Simulation summary

With GFN1-xTB (tight binding), we obtain for CGeSi$_4$ in Imm2 an atomic volume of 18.1 Å³ per atom.

With optB88-vdW, we obtain for ordered SnS$_{0.5}$Se$_{0.5}$ in Pmn2$_1$ (at 1.5 GPa) an atomic volume of 26.9 Å³ per atom.